Crystal & System & Functional & Remark & Transport cross-section σtr at E = 100 eV [Å²] & Transport cross-section σtr at E = 300 eV [Å²] & Transport cross-section σtr at E = 1000 eV [Å²] & Transport cross-section σtr at E = 3000 eV [Å²] \\
\hline
two-atom system of uncharged Be and Cs in free space & collision treated classically, repulsive wall only, lowest state found, as a function of relative translational energy & scalar-relativistic r2SCAN & not checked against measurements & 2.92 & 1.49 & 0.645 & 0.261 \\